{"compound": "CdGeP₂ chalcopyrite", "method": "DFT-PBEsol", "remark": "without LO-TO splitting", "highest zone-center phonon frequency [cm-1]": 378}
{"compound": "C₂GaSiV₄", "space_group": "P6̄m2", "method": "PET-OMat-S (machine-learned potential)", "bulk modulus [GPa]": 179}